Calculated properties

Formula  Space group  Case  Theory  Adsorption energy of intact N2 (RPBE) [eV]
Al1 Ru2 Y2  C2/c  (11-1) surface plane  RPBE  -1.17
Ga2 La1 Ni1  Cmcm  (131) surface plane  RPBE  -0.36
Ge1 P1 Ru2 Th1  I4mm  (001) surface plane  RPBE  -0.40